Computed values

r²SCAN+rVV10 predicts that PtS₂F₂ in C2/m has an average Pt-site bond length (4 nearest neighbors) of 2.022 angstrom.

r²SCAN+D3(BJ) gives PtV2S2Se4 in C2/m an average Pt-site bond length (4 nearest neighbors) of 2.380 angstrom.